- AlPSb (25% Sb)/GaAsP (81.25% P) heterojunction grown on AlAs0.0625P0.9375(110): HSE06 + spin-orbit coupling electron barrier from the first layer into the second 0.819 eV, hole barrier from the first layer into the second 0.267 eV, calculated first layer's gap 1.03 eV, calculated second layer's gap 2.12 eV